1. gaseous Fe(OAc)2, name: bis(acetato)iron: ωB97X-D3(BJ) q_Hirshfeld(Fe) 0.54 e, Hirshfeld charge on each acetato ligand -0.27 e, Hirshfeld spin on Fe 3.71, Hirshfeld spin population on each acetato ligand 0.15
2. InGaZnO4 in the R3m structure with 25% Y occupancy of the Ga positions (dopant density 3.1×10²¹ cm⁻³), Ga and Zn ordered into distinct layers, neutral dopants in a periodic supercell, r2SCAN lattice constants of the pristine crystal: r2SCAN meta-GGA (remark: not checked against measurements) mean linear eigenstrain of the cell 1.413 %, (c − c₀)/c₀ expected on cell optimisation 1.091 %, relative change in lattice parameter perpendicular to c at zero stress 1.574 %, ratio of linear lattice strain to dopant concentration, ε/N 4.61 Å3, computed energy gap change attributable purely to doping-induced lattice strain -0.155 eV
3. clean m-HfO2(-111), surface Hf atom (bonded to 6 O, and to N of the adsorbate; 1.3 Å below the adsorbate-free surface's top heavy atom; one of 2 alike) beside the adsorbed product of the step SiMe3(NMe2) → SiMe3* + NMe2*, 0.76 nm⁻² coverage: r2SCAN on r2SCAN+rVV10 geometries (remark: the product may have lower forms) ground-state Bader charge of Hf 2.60 e, atoms-in-molecules (AIM) charge on Hf with the core vacancy present and its charge counted 2.71 e, range (max − min) of Hf 4f7/2 shifts over like atoms in the initial-state approximation 0.31 eV
4. alpha-AlF3 [R-3c, No. 167], chlorine at an interstitial site: r2SCAN with HSE06 band edges (remark: a lower state may be missing; the host's gap may be too narrow) (+/0) donor level above the valence band 3.22 eV, (+/0) donor level below the conduction band 7.29 eV
5. a single Ru adatom on two layers of pseudomorphic Zn on Cu(111): r2SCAN+rVV10 (remark: this method missed its lab check on metal adatoms; probably depends on the cell's size; functionals disagree on its spin; the added element's arrangement is assumed; one such structure, met by chance) adsorption energy of the atom from vacuum, after it has incorporated into or reconstructed the surface -3.697 eV
6. CH2CHCHCH2 overlayer on Ir(211), simulation cell of 1.09 nm² in the surface plane: rev-vdW-DF2 work function at a coverage of 3.7 per nm² 4.06 eV, adsorbate Bader charge, averaged over the adlayer, at 3.7 adsorbates/nm² -0.27 e
7. wurtzite GaN [P63mc], Ge on N's site, net spin 3 μB at charge +2 and 2 μB at charge +1, in a metastable form at charge +1: HISS (remark: this method missed its lab check) (2+/+) double donor level above the valence band 1.15 eV, (2+/+) double donor level below the conduction band 2.91 eV
8. the reaction Mo(N(CH3)2)2* → Mo(CH3NCH2)(N(CH3)2)* + H* on Mo/N-terminated β-Mo2N(001): r2SCAN+rVV10//rev-vdW-DF2 (remark: the same calculation in rev-vdW-DF2 missed its lab check; the barrier may be too low, as DFT didn't follow the whole path) reaction barrier measured from the adsorbed reactant 0.70 eV
9. amorphous InGaZnO4, Zn atom (neighbours O at 1.90, 1.96 and 1.99 Å; H at 1.63 Å; nearest metal Ga at 2.95 Å; 1.63 Å from the defect) at an O vacancy holding one H (charge +1; as H on metal; the missing O was bonded to 3 In and 1 Zn; nearest metals Zn at 1.8 Å, In at 2.2 Å, In at 2.3 Å, In at 2.5 Å and Zn at 3.0 Å): LAK on r2SCAN geometries (remark: such values missed their lab check; a learned potential made the glass) ⁶⁷Zn quadrupole coupling constant (C_Q) -14.2 MHz, electric-field-gradient (EFG) asymmetry η 0.58
10. an adatom of P on free-standing monolayer 2H-MoSe2: HSE06 hybrid DFT (remark: the same atoms are lower as another defect; not checked against measurements) formation energy when neutral (from black P) 3.11 eV
11. amorphous SiO2 surface with an OH density of 4.1 nm⁻², reaction O-H* + MoCl5 → O-MoCl4* + HCl at a full inhibitor layer of (tert-butyl)(dimethylamino)dimethylsilane (bound by SiMe2(tBu)(NMe2) + H* → SiC6H15* + C2H7N; 2.1 per nm²), less one molecule per cell,, surface cell area 1.45 nm², p = 10 Pa: transition-state theory on HSE06-D3(BJ)//r2SCAN+rVV10 (remark: not checked against measurements; one patch of a glass that a learned potential made; the slab has a lower form; with estimated vibrations) log10 of net reaction events per site per second at 250 °C, disregarding competing reactions -1.0, log10 of net reaction events per site per second at 400 °C, disregarding competing reactions -1.0, log10 of net reaction events per site per second at 550 °C, disregarding competing reactions -0.9
12. amorphous Al2O3 surface with an OH density of 7.2 nm⁻², reaction Hf(MeCp)2Me(OMe) → Hf(MeCp)2(OMe)* + Me* (Hf(MeCp)2Me(OMe) = methoxo(methyl)bis(methylcyclopentadienyl)hafnium), lateral cell area: 2.22 nm²: r2SCAN+rVV10 (remark: one patch of a glass that a learned potential made; the slab has a lower form) Bader partial charge on the reacting Al atom in the transition-state structure 2.58 e, Bader partial charge on the reacting O atom in the transition-state structure -1.40 e, Bader partial charge on the reacting Hf atom in the transition-state structure 2.37 e, Bader partial charge on the reacting C atom in the transition-state structure -0.61 e
13. amorphous multicomponent oxide with In, Ga and Zn cations in a mole ratio of 5:1:6, 9 O atoms (those within 4 Å of the defect) at interstitial H (charge -1; as H on metal; nearest metals Zn at 1.9 Å, In at 2.0 Å, In at 2.2 Å, Zn at 3.2 Å and Ga at 3.3 Å): r2SCAN meta-GGA (remark: not checked against measurements; a learned potential made the glass; usually not the lowest form at this charge; without the cell's charged background, about 0.2 eV higher per unit of positive charge) average initial-state O 1s core-level binding energy shift relative to the same atoms in the defect-free structure -0.20 eV
14. gaseous AuI2, name: gold diiodide: PBE0-D3(BJ)//ωB97X-D3(BJ) (remark: not checked against measurements; a ground state's spin is unsure) adiabatic ionization potential 8.87 eV
15. SiCl on Co/Si-terminated CoSi(100) in the presence of preadsorbed oxygen (10.2 × 10¹⁴ atoms/cm²), simulation cell of 1.17 nm² in the surface plane: rev-vdW-DF2 (remark: the surface itself rearranges; the layer rearranges into a lower form than its reference; an adsorbed state may be short-lived; the layer has a lower arrangement that the search missed; may include a further rebuilding of the surface) total net Bader charge summed over the adsorbate atoms 0.37 e, work-function difference between the surface with and without the adsorbate -0.11 eV, highest harmonic vibrational frequency of the adsorbate 592 cm⁻¹
16. gas-phase dissociation GaMe2(StBu)⁺ → GaMe(StBu)⁺ + CH3: ωB97M-V//ωB97X-D3(BJ) (remark: not checked against measurements) energy of dissociation at 0 K 1.11 eV